First-principles data

Calculations on the (110) facet of orthorhombic GeIn$_3$O$_6$ (No. 36) with r2SCAN meta-GGA yield a surface energy γ of 0.46 J m⁻².
With r2SCAN meta-GGA, we obtain for the (10$\bar{1}$0) facet of hexagonal Pt$_3$Sc$_5$ (No. 193) a surface energy γ of 1.40 J m⁻².
Calculations on the (107) facet of tetragonal Nb$_2$Ti$_3$ (No. 139) with r²SCAN+rVV10 yield a surface energy γ of 2.15 J m⁻².
Calculations on the (310) surface of IrO2 (P42/mnm) with r2SCAN meta-GGA yield a surface energy γ of 2.27 J m⁻².
With r2SCAN meta-GGA, we obtain for the (110) surface of Zr4CoCu (P4/mcc) a surface energy γ of 1.70 J m⁻².
Calculations on the (103) facet of monoclinic BaBiPt$_2$Sn (No. 11) with r²SCAN+rVV10 yield a surface energy γ of 0.89 J m⁻².
Calculations on the (111) facet of cubic Ba$_4$O$_3$ (No. 221) with r2SCAN meta-GGA yield a surface energy γ of 0.45 J m⁻².
Calculations on the (110) facet of wurtz-stannite CdLi$_2$S$_4$Sn with r2SCAN meta-GGA yield a surface energy γ of 0.34 J m⁻².